Computed values

We ran PBEsol + transition-state theory with r²SCAN vibrations on ZrAl (Cmcm) (stoichiometric crystal) (remark: the same calculation in r2SCAN missed its lab check on diffusion in compounds; a lower path may exist) and found that its Arrhenius activation energy of the a-axis mass-transport diffusion coefficient of complete formula units (not a tracer coefficient) at 300 °C is 4.40 eV, its log10 of the mass-transport (not tracer) diffusion coefficient of whole formula units in cm²/s at 100 °C along the a axis is -59.5, its log10 of the mass-transport (not tracer) diffusion coefficient of whole formula units in cm²/s at 300 °C along the a axis is -38.8 and its log10 of the mass-transport (not tracer) diffusion coefficient of whole formula units in cm²/s at 400 °C along the a axis is -33.0.
We ran HSE06 ΔSCF on r²SCAN+rVV10 geometries on an Al atom (bonded to 3 C, and to N of the surface) of intact adsorbed AlEt3 on amorphous Si3N4 with areal densities of 4.3 × 10¹⁴ NH2/cm² and 4.3 × 10¹⁴ NH/cm² (0.86 nm⁻² coverage) (remark: not checked against measurements; one small patch, and a learned potential made the glass; the surface is metastable, as it has a lower form) and found that its XPS chemical shift of Al 2p3/2 relative to aluminum bonded to 3 C in gaseous triethylaluminum (TEA) is -3.23 eV.
We ran r²SCAN+rVV10//rev-vdW-DF2 on C2H4(ads) on Cu(111) (remark: the same calculation in rev-vdW-DF2 missed its lab check) and found that its E_ads (negative if bound) is -0.66 eV and its formation energy relative to CH4(g) and H2(g) is 1.96 eV.
We ran r²SCAN+rVV10 on zinc blende AlN with Sc on 45.8% of the cation sites (stress-free, one quasi-random Al26Sc22N48 cell) and found that its cell parameter a is 4.592 Å.
When 5-layer WS2 with AbA CaC AcA CbC BcB stacking (site letters run upward through the stack, cations lowercase and anions uppercase) is calculated with DFT (LDA) (remark: not checked against measurements), the atom-averaged electrostatic potential of layer 2 minus that of layer 1 (counting from the bottom) is 90.1 mV, the atom-averaged electrostatic potential of layer 3 minus that of layer 2 (counting from the bottom) is 0.0 mV, the atom-averaged electrostatic potential of layer 4 minus that of layer 3 (counting from the bottom) is -78.1 mV and the atom-averaged electrostatic potential of layer 5 minus that of layer 4 (counting from the bottom) is -12.9 mV.
When Ir(acac)3 on Ir(111) with 23.6 preadsorbed B atoms per nm² (1.61 nm² cell, acac: acetylacetonate) is calculated with rev-vdW-DF2 (remark: this method missed its lab check on clean surfaces; the search may have missed a lower arrangement of the layer), the E_ads (negative if bound) is -1.70 eV and the E_ads − E_ads(clean surface), positive if weaker is 0.52 eV.
When the reaction chd* → cyclo[CH2CHCHCHCHCH]* + H* on Si-terminated tetragonal WSi2(112) (chd: 1,3-cyclohexadiene) is calculated with harmonic transition-state theory on optB88-vdW//rev-vdW-DF2 (remark: the same calculation in rev-vdW-DF2 missed its lab check on barriers), the log10 of the forward rate coefficient in s⁻¹ at 200 °C is 0.9, the log10 of the forward rate coefficient in s⁻¹ at 300 °C is 3.3, the log10 of the forward rate coefficient in s⁻¹ at 400 °C is 4.9, the log₁₀(k_−1/s⁻¹), reverse step, per site with θ = 1 for each reacting adsorbate, T = 300 °C is 2.8 and the common logarithm of the reaction probability per molecule striking the surface from the gas at 300 °C is 0.0.
We ran DFT-r2SCAN on Pd on Ga's site in zinc-blende GaAs (F-43m) (remark: the spin is unsure; a lower state may be missing) and found that its no. of unpaired electrons for defect charge 0 is 1.
When an isolated neutral Cr–Br atom pair (lowest-energy electronic solution found) is calculated with scalar-relativistic r²SCAN, the ε_HOMO(R = 0.6 Å) is -3.02 eV, the ε_HOMO(R = 0.7 Å) is -4.69 eV, the ε_HOMO(R = 0.8 Å) is -4.50 eV, the ε_HOMO(R = 0.9 Å) is -4.92 eV, the ε_HOMO(R = 1 Å) is -4.35 eV and the ε_HOMO(R = 1.1 Å) is -4.58 eV.
We ran r²SCAN+rVV10 on the reaction N-H* + SiMe3(NMe2) → N-SiMe3* + HNMe2 (first ligand exchange) on TiN(111), with a full layer of NH in the places of the next N (0.93 nm² cell) (remark: not checked against measurements) and found that its adsorption energy of the reactant before it reacts (negative values mean binding) is -0.66 eV, its ΔE_rxn from the separated reactants to the separated products is 0.70 eV, its reaction energy at the most stable site found, from separated reactants to separated products is -0.36 eV, its reaction energy ΔE, separated reactants → adsorbed products (before desorption) is 0.23 eV and its energy cost of desorbing the gaseous product from the surface is 0.46 eV.
We ran transition-state theory on r²SCAN+rVV10 with PBEsol's prefactor on a lone Ru adatom at a B step of Ru(0001) whose edge carries Mn in every third site, the step having a triangular microfacet (remark: this method missed its lab check on barriers; the program warned about an electronic state; functionals disagree on its spin; the added element's arrangement is assumed; the prefactor is assumed, and may be tenfold off) and found that its rate constant k(25 °C) per path for descent of the step by the exchange mechanism is 7.2e+08 s⁻¹, its rate constant k(100 °C) per path for descent of the step by the exchange mechanism is 4e+09 s⁻¹, its rate constant k(250 °C) per path for descent of the step by the exchange mechanism is 2.8e+10 s⁻¹ and its rate constant k(400 °C) per path for descent of the step by the exchange mechanism is 8.4e+10 s⁻¹.
We ran rev-vdW-DF2 on an ordered monolayer of the alkyne C10H18 (R-C≡CH → RCC* + ½ H2, R = octyl) on bare Co(0001) surface (5.44 molecules/nm², 2 per cell) (remark: this kind of calculation missed its lab check) and found that its monolayer thickness d between the uppermost atoms of the uncoated substrate and of the molecules, neglecting H is 11.0 Å.
When acidic Si–C hydrolysis (cluster: SiF3-CH3, model for: low-k SiCOH, etchant: aq. H3O⁺) (explicit solvation by 2 further H2O, 1 mol dm⁻³ etchant, by an associative mechanism) is calculated with ωB97M-V/C-PCM//B3LYP-D4 (remark: this method missed its lab check; probably too high, as the hydronium must stay beside the bond), the Gibbs free energy of activation ΔG‡ at 25 °C for the greatest climb from the reactants or any previously reached minimum is 198.3 kJ mol⁻¹ and the decadic logarithm of the Eyring–Polanyi rate per bond in s⁻¹ at 25 °C with etchant at 1 mol dm⁻³ is -21.9.
We ran ωB97M-V/SMD//B3LYP-D4 on the second transition state in the aqueous oxidation of the Si-Si bond of SiH2(OH)-SiH2OH (a cluster model of silicon) by H2O2 (3 further explicit waters, etchant at 1 mol/L, multistep oxidation; at this point: 2 H transfers) and found that its WBI of the Si–Si bond to the leaving group is 0.91, its IAO-derived charge of the silicon center is 0.87 e and its IAO atomic charge on the departing Si atom is 0.71 e.
When dicarbonyl(cyclopentadienyl)(ethyl)ruthenium adsorbed on clean Mo(110) surface (supercell area 1.12 nm², p_gas = 10 Pa) is calculated with transition-state theory on optB88-vdW//r²SCAN+rVV10 (remark: not checked against measurements), the lg θeq for molecular adsorption at 250 °C, with no reactions considered is 0.0.
When zinc blende GaN doped with 16.7% In on the cation sites (cell and ions relaxed to zero stress, single Ga40In8N48 SQS cell) is calculated with DFT (LDA) (remark: not checked against measurements), the energy relative to the wurtzite-type (B4) structure is 11.6 meV per formula unit.
We ran DFT-PBEsol on a-Cu20Si80 (prepared by the melt-quenching technique) (remark: not fully relaxed; a learned potential made the glass) and found that its DOS(EF) is 0.19 states/(eV atom).
We ran B3LYP-D4/C-PCM on the second intermediate in the aqueous cleavage of the Si-N bond of Si(NH2)F2-NHSiH3 (a cluster model of silicon nitride) by F⁻ (3 further explicit waters, etchant at 1 mol/L, associative path; at this point: adduct) and found that its distance between the central Si and the leaving N is 1.736 Å, its new Si–O bond length is 1.686 Å and its ∠(new ligand–central atom–leaving group) is 121 deg.
When butanal adsorbed on amorphous SiO2 with 4.1 Si-CH3 per nm² (coverage 0.69 per nm², reacted: C5H11O (with CH3 from the surface, on Si)) is calculated with r²SCAN+rVV10 (remark: not checked against measurements; one small patch, and a learned potential made the glass; other products may be lower), the reaction energy for chemisorption from the gas, with reaction at the surface (negative = exothermic) is -1.97 eV.
We ran ωB97M-V//ωB97X-D3(BJ) on the gas-phase dissociation GaMeI⁺ → GaI⁺ + CH3 (remark: not checked against measurements) and found that its D(0 K) is 3.28 eV.
We ran binary-encounter-Bethe (BEB) theory on Hartree-Fock orbitals with an ωB97M-V threshold on gaseous InF2Cl (name: chlorodifluoroindium) (remark: not checked against measurements) and found that its maximum total electron-impact ionization cross section is 7.98 Å² and its electron energy at the peak of the ionisation cross section is 98 eV.
When the gas-phase reaction MoOF4 + Si(NH2)4 → MoO(NH2)F3 + SiF(NH2)3 (second reactant: a molecular model of an amino group; surface modeled: silicon nitride) is calculated with ωB97M-V//ωB97X-D3(BJ) (remark: not checked against measurements), the enthalpy change from reactants to products at 298 K is -43.0 kJ mol⁻¹, the ΔG_rxn (100 °C, 1 bar) is -56.7 kJ mol⁻¹, the ΔG_rxn (200 °C, 1 bar) is -60.0 kJ mol⁻¹, the ΔG_rxn (300 °C, 1 bar) is -63.3 kJ mol⁻¹ and the ΔG_rxn (400 °C, 1 bar) is -66.5 kJ mol⁻¹.
We ran r²SCAN+rVV10 on tetragonal (P4mm) BaTiO3(001) sandwiched between SrO-terminated SrRuO3(001) electrodes under short-circuit conditions (17 cation planes thick, ending in TiO2, cubic perovskite SrRuO3 strained to fit the film, abrupt single-domain model, with Hf in place of all the outermost cations at its top interface, polarized away from the top interface, at the interface that the polarization points away from) (remark: not checked against measurements) and found that its interfacial separation (outermost film cations to first electrode plane) is 2.12 Å, its interface-plane rumpling on the electrode side is 0.06 Å, its areal Bader charge density of the nearer half of the electrode is 1.40 e/nm², its mean Bader charge on the outermost oxygen atoms of the film is -1.37 e and its maximum height of the film's O atoms above its outermost cation plane is 0.19 Å.
We ran TASK on r²SCAN geometries on SnO2 (P42/mnm) with As on 4.17% of the Sn sites (1.1×10²¹ cm⁻³) (periodic array of neutral dopants, at the undoped r2SCAN lattice, no spin-orbit coupling) (remark: the same calculation in HSE06 missed its lab check) and found that its calculated doping-induced band gap change between the host-like band edges is -0.403 eV.